Ti₂Ru₃Al (space group P4/mmm), +3.6% biaxial strain in the (001) plane; DFT (r2SCAN); atomic volume: 14.8 Å^3/atom
InAlS₂ (space group Cc); DFT (LDA) (remark: doubtful); atomic volume: 22.1 Å^3/atom
Sr₂AgO₄ (space group I4/mmm); r2SCAN+rVV10; formation energy from the elements: -1.85 eV atom⁻¹
In₄N₂PAs (space group I4̄), +3% biaxial strain in the (001) plane, other dimensions held; PET-OMAD-S (machine-learned potential); E(ε) − E(0): 20.51 meV per atom; mean biaxial stress (tension positive): 5.090 GPa